According to transition-state theory on optB88-vdW//r2SCAN+rVV10, the reaction Hf(NMe2)4 → HfC8H24N4(H)* (in which the surface's O-H bond parts, with what it took from the surface in brackets; Hf(NMe2)4 = tetrakis(dimethylamido)hafnium) at a full inhibitor layer of 1,2-ethanedithiol (bound by ethanedithiol + OH* → C2H5S2* + H2O; 3.3 per nm²), less one molecule per cell, on amorphous HfO2 with 6.7 OH/nm² (1.19 nm² cell, gas at 10 Pa) (remark: not checked against measurements; from a constrained structure, not a true saddle; one patch of a glass that a learned potential made; the product can fall back, so it assumes a further step that takes 1 s; with estimated vibrations) has a log10 of the net rate per site in s⁻¹, ignoring competing reactions (150 °C) of 1.3, a log10 of the net rate per site in s⁻¹, ignoring competing reactions (250 °C) of -3.0 and a log10 of the net rate per site in s⁻¹, ignoring competing reactions (350 °C) of -5.8. According to r2SCAN+rVV10, the reaction O-H* + Ru(tmm)(CO)3 → O-Ru(CO)3(tmm·H)* (Ru(tmm)(CO)3 = tricarbonyl(trimethylenemethane)ruthenium) at a full inhibitor layer of (dimethylamino)dimethyl(3,3,3-trifluoropropyl)silane (bound by SiMe2(C2H4CF3)(NMe2) + H* → SiC5H10F3* + C2H7N; 2.1 per nm²) on amorphous SiO2 with 4.1 OH per nm² (1.45 nm² cell) (remark: not checked against measurements; one patch of a glass that a learned potential made; the slab has a lower form) has a reaction energy (from the separated reactants to the adsorbed products) of 0.04 eV. According to r2SCAN+rVV10, MoO2Cl2 adsorbed on rutile SnO2(110) terminated by 4.7 terminal and 4.7 bridging OH groups per nm² (1.29 nm² cell) (remark: not checked against measurements; sensitive to the slab's thickness) has a molecular adsorption energy (negative if bound) of -1.04 eV. At the transition-state theory on rev-vdW-DF2//r2SCAN+rVV10 level, the reaction Hf(NMe2)4 → C8H23HfN4* + H* (by C-H scission; Hf(NMe2)4 = tetrakis(dimethylamido)hafnium) at a full inhibitor layer of butyltrihydroxysilane (bound by Si(nBu)(OH)3 → SiC4H11O3* + ½ H2; 5.4 per nm²) on W(110) (clean surface) (1.48 nm² cell, gas at 10 Pa) (remark: not checked against measurements; from a constrained structure, not a true saddle; includes a rearrangement of the surface; other bonds change too; the inhibitors move aside, over an unknown barrier; with estimated vibrations) shows a log10 of the rate constant of the reaction from the adsorbed state in s⁻¹ (250 °C) of -72.9. According to transition-state theory on HSE06-D3(BJ)//r2SCAN+rVV10, the reaction Si-H* + MoCl5 → Si-Cl* + MoHCl4 at a full inhibitor layer of (dimethylamino)trimethylsilane (bound by SiMe3(NMe2) + H* → SiC3H9* + C2H7N; 3.4 per nm²), less one molecule per cell, on Si(100)-(2×1) surface with one OH and one H per dimer and all OH groups aligned on one side of the row (1.18 nm² cell, gas at 10 Pa) (remark: not checked against measurements; an electron may have moved between the precursor and the surface; an unconfirmed saddle; its electronic state is in doubt; with estimated vibrations) has a log10 of the net rate per site in s⁻¹, ignoring competing reactions (250 °C) of -3.9, a log10 of the net rate per site in s⁻¹, ignoring competing reactions (400 °C) of -3.1 and a log10 of the net rate per site in s⁻¹, ignoring competing reactions (550 °C) of -2.5. According to transition-state theory on rev-vdW-DF2//r2SCAN+rVV10, the reaction Hf(NMe2)4 → Hf(NMe2)3* + NMe2* (Hf(NMe2)4 = tetrakis(dimethylamido)hafnium) at a full inhibitor layer of phenol (bound by phenol → C6H5O* + ½ H2; 2.5 per nm²) on Ru(0001) (clean surface) (1.57 nm² cell, gas at 10 Pa) (remark: not checked against measurements; from a constrained structure, not a true saddle; the inhibitors move aside, over an unknown barrier; with estimated vibrations) has a log10 of the net rate per site in s⁻¹, ignoring competing reactions (150 °C) of -19.9, a log10 of the net rate per site in s⁻¹, ignoring competing reactions (250 °C) of -17.4 and a log10 of the net rate per site in s⁻¹, ignoring competing reactions (350 °C) of -15.6. At the transition-state theory on r2SCAN+rVV10 level, the reaction [C5H7O2]* + Mo(CO)6 → [C5H7O2]Mo(CO)5* + CO at a full inhibitor layer of acetylacetone (enol) (bound by Hacac → C5H7O2* + ½ H2; 3.4 per nm²), less one molecule per cell, on bare TiN(100) (1.78 nm² cell, gas at 10 Pa) (remark: not checked against measurements; from a constrained structure, not a true saddle; with estimated vibrations) shows a log10 of the prefactor of the reaction from the adsorbed state in s⁻¹ (250 °C) of 10.6 and a log10 of the rate constant of the reaction from the adsorbed state in s⁻¹ (250 °C) of -9.8. According to transition-state theory on r2SCAN+rVV10, the reaction SiH3(NSi2H6) → SiH2(NSi2H6)* + H* at a full inhibitor layer of butanethiol (bound by BuSH → C4H9S* + ½ H2; 6.1 per nm²), less one molecule per cell, on bare Cu(111) (1.48 nm² cell, gas at 10 Pa) (remark: not checked against measurements; from a constrained structure, not a true saddle; the top may be a constrained point on the way into the layer; with estimated vibrations) has a Arrhenius activation energy of the reaction from the adsorbed state (250 °C) of 0.23 eV, a log10 of the prefactor of the reaction from the adsorbed state in s⁻¹ (250 °C) of 10.0, a log10 of the rate constant of the reaction from the adsorbed state in s⁻¹ (250 °C) of 7.8, a log10 of the reverse rate constant in s⁻¹ (250 °C) of 12.7 and a log10 of the reaction probability per collision (250 °C) of -5.0. At the transition-state theory on rev-vdW-DF2//r2SCAN+rVV10 level, the reaction O-H* + Hf(NMe2)4 → O-Hf(NMe2)3* + HNMe2 (Hf(NMe2)4 = tetrakis(dimethylamido)hafnium) at a full inhibitor layer of aniline (bound by aniline + OH* → C6H6N* + H2O; 4.9 per nm²) on hydroxylated wz-ZnO(0001) slab with a bridging OH surface density of 5.6 nm⁻² (1.44 nm² cell, gas at 10 Pa) (remark: not checked against measurements; from a constrained structure, not a true saddle; the final products' energy is unknown; the polar slab has an unscreened field; with estimated vibrations) shows a log10 of the net rate per site in s⁻¹, ignoring competing reactions (150 °C) of -82.9, a log10 of the net rate per site in s⁻¹, ignoring competing reactions (250 °C) of -68.5 and a log10 of the net rate per site in s⁻¹, ignoring competing reactions (350 °C) of -58.7. At the r2SCAN+rVV10 level, the reaction Hf(NMe2)4 → C8H23HfN4* + H* (by C-H scission; Hf(NMe2)4 = tetrakis(dimethylamido)hafnium) at a full inhibitor layer of butanethiol (bound by BuSH → C4H9S* + H*; 4.4 per nm²), less one molecule per cell, on pristine NiSi(010) in the Pnma setting, where b is the smallest lattice parameter (1.13 nm² cell) (remark: the inhibitors move aside, over an unknown barrier; the reference layer relaxed to a lower form; the slab has a lower form) shows a reacting C-H distance at the transition state of 2.15 Å, a reacting H-Ni distance at the transition state of 1.60 Å and a reacting C-Si distance at the transition state of 3.44 Å. At the rev-vdW-DF2//r2SCAN+rVV10 level, the reaction Ru(chd)(CO)2* + H2 → RuH(CO)2(chd·H)* (and then RuC8H10O2 leaves to the gas) on a-Al2O3:OH (7.2 per nm²) with Ru(chd)(CO)2* from the Ru(chd)(CO)3 → Ru(chd)(CO)2* + CO step (1.11 nm² cell) (remark: not checked against measurements; one patch of a glass that a learned potential made; the path runs on past a lower product; the slab has a lower form) shows a reaction energy (from the separated reactants to the adsorbed products) of 0.53 eV, a reaction energy (from the separated reactants to the separated products) of 1.40 eV and a desorption energy of the gaseous product of 0.87 eV.